Formula; Symmetry; Functional; net magnetic moment μ [μB per atom]
Ti2WO; P4/nmm; r2SCAN; 0.00
CsCuZnHfS4; Ama2; r²SCAN+rVV10; 0.00
Sr2Zr3O8; C2/m; r2SCAN; 0.00
RhPd2Au3Be4; Amm2; r2SCAN; 0.00
Ca3Pb3Bi6Te16; R-3m; r²SCAN+rVV10; 0.00
Bi4Sb3Br21; R3; r²SCAN+rVV10; 0.00
B7AsP6; C2; r2SCAN; 0.00
M'-type yttrium tantalate; -; r2SCAN; 0.00
NaRhO3; R-3; r2SCAN; 0.00
Ca4Mg2Sb2S3; P-3m1; r²SCAN+rVV10; 0.00
Sr8MgV3O16; C2/m; r²SCAN+U; 0.00
KIn3CrMo11S12; P1; r²SCAN+rVV10; 0.00
WCl2F2; Immm; r²SCAN+rVV10; 0.00
Zr6Sn2C5; P-3m1; r2SCAN; 0.00
Bi3Al3W2Se13; P312; HSE06+D3; 0.00
Ce2Ta2C3; R-3m; r2SCAN; 0.00